Calculated properties

formula	space group	theory	electronic permittivity
orthorhombic GeTeS	I212121, No. 24	r2SCAN	7.73